Computed values

(100)-oriented Ag2HgGeSe4 surface [I-42m], slab thickness = 8.8 Å by optPBE-vdW (remark: doubtful: it includes the strain energy of another functional's geometry) -> surface formation energy 0.48 J m⁻²
V-Rh-Ga compound V2RhGa [I4/mmm], (100) slab, slab thickness = 10.3 Å by rev-vdW-DF2 (remark: doubtful: it includes the strain energy of another functional's geometry) -> surface formation energy 2.42 J m⁻²
Rh-Co compound Rh4Co [I4/m], (110) slab, slab thickness = 12.5 Å by DFT-PBEsol -> surface formation energy 3.01 J m⁻²
Ag-Cu compound Ag3Cu2 [I4/mmm], (110) slab, slab thickness = 5.9 Å by MACE-MPA-0 (machine-learned potential) -> surface formation energy 0.92 J m⁻²
cesium molybdenum sulfide (CsMo3S3) [P6_3/m], (10-10) slab, slab thickness = 8.0 Å by DFT-PBEsol -> surface formation energy 0.16 J m⁻²
LaPd4Sn2 [P42/mnm], (001) surface, 6.3 Å film by rev-vdW-DF2 (remark: doubtful: it includes the strain energy of another functional's geometry) -> surface formation energy 1.32 J m⁻²
Rh-Ag-Zn compound Rh2AgZn3 [P4/mmm], (101) slab, slab thickness = 11.5 Å by DFT-HSE06 (remark: doubtful: it includes the strain energy of another functional's geometry) -> surface formation energy 1.72 J m⁻²
Au-Cu-Sn compound Au2Cu2Sn [P4/mbm], (100) slab, slab thickness = 10.4 Å by PET-OMat-S (machine-learned potential) -> surface formation energy 0.90 J m⁻²
Ta-Pt-Pd compound TaPt2Pd [Pmmn], (001) slab, slab thickness = 14.5 Å by HISS (remark: doubtful: it includes the strain energy of another functional's geometry) -> surface formation energy 2.07 J m⁻²
Fe-Co-Ni compound Fe2CoNi3 [Cmmm], (010) slab, slab thickness = 15.7 Å by EAM (force field) -> surface formation energy 1.78 J m⁻²
KHgTlTe [F-43m], (110) surface, 11.3 Å film by LAK (remark: doubtful: it includes the strain energy of another functional's geometry) -> surface formation energy 0.15 J m⁻²
Pb4SnSe5 [Immm], (100) surface, 8.6 Å film by GAM (remark: doubtful: it includes the strain energy of another functional's geometry) -> surface formation energy 0.12 J m⁻²
Co-Pt-Ni-Al compound CoPtNiAl [R3m], (11-20) slab, slab thickness = 8.1 Å by DFT (LDA) (remark: doubtful: it includes the strain energy of another functional's geometry) -> surface formation energy 1.97 J m⁻²
TaRhGe [Pnma], (010) surface, 5.7 Å film by DFT-r2SCAN -> surface formation energy 2.53 J m⁻²
Pt-Ag-Cu-Al compound PtAgCu5Al [R3m], (11-20) slab, slab thickness = 6.2 Å by vdW-DF-C09 (remark: doubtful: it includes the strain energy of another functional's geometry) -> surface formation energy 1.91 J m⁻²
Pd2Ag2Al [I4/mmm], (110) surface, 6.1 Å film by PET-OMAD-S (machine-learned potential) -> surface formation energy 1.37 J m⁻²